First-principles data

DFT-PBEsol predicts that tetragonal Ir₂Zn₂B [P4/mbm] has a lowest Γ-point phonon frequency excluding acoustic modes (imaginary reported as negative) of 48.74 cm^-1.
PET-OMat-S (machine-learned potential) predicts that tetragonal HfPd₅In₄ [P4/mmm] has a lowest Γ-point phonon frequency excluding acoustic modes (imaginary reported as negative) of 32.49 cm^-1.
PET-MAD-S 1.6 (machine-learned potential) gives orthorhombic ordered K₀.₅Li₀.₅CuBr₂ [I222] a lowest Γ-point phonon frequency excluding acoustic modes (imaginary reported as negative) of 25.77 cm^-1.
PET-MAD-S 1.6 (machine-learned potential) gives tetragonal AgIn₈ [I4/mmm] a lowest Γ-point phonon frequency excluding acoustic modes (imaginary reported as negative) of 11.69 cm^-1.
MACE-MPA-0 (machine-learned potential) gives rhombohedral CoNi₃Cu₄ [R3m] a lowest Γ-point phonon frequency excluding acoustic modes (imaginary reported as negative) of 47.21 cm^-1.
MACE-MPA-0 (machine-learned potential) gives orthorhombic ordered Hf₀.₅ZrTi₀.₅N [Amm2] a lowest Γ-point phonon frequency excluding acoustic modes (imaginary reported as negative) of 31.04 cm^-1.
DFT-PBEsol gives rhombohedral Pt₂CuIn₄ [R3̄m] a lowest Γ-point phonon frequency excluding acoustic modes (imaginary reported as negative) of 55.38 cm^-1.
DFT-PBEsol gives WMoGe2 [P-6m2] a lowest Γ-point phonon frequency excluding acoustic modes (imaginary reported as negative) of 159.8 cm^-1.